Cs3BaGe2Br9 (P-3m1) was studied in r2SCAN+rVV10, where its electron effective mass equals 0.61 electron masses.
Cu2SnTe2 (C2/c) was studied in r2SCAN+rVV10, where its electron mass within layers equals 0.16 m_e, its electron density of states mass equals 0.51 m_e, its effective density of conduction states at 300 K equals 9.2e+18 per cm³, its distance to the next conduction band equals 0.18 eV, its hole mass equals 0.12 m_e and its hole mass within layers equals 0.084 m_e.